Simulation summary

When In2Ga2AsSb2P in Pm is calculated with DFT-LDA, the volume per atom is 27 A^3/atom.